crystal; system; functional; remark; energy relative to 0.667 rock-salt MgO + 0.333 wurtzite BeO [meV per formula unit]
a (001) superlattice of rock-salt MgO and BeO; 4 and 2 cation planes in turn, stress-free; DFT (PBEsol); "not checked against measurements; the rock-salt cell is probably only metastable"; 244.5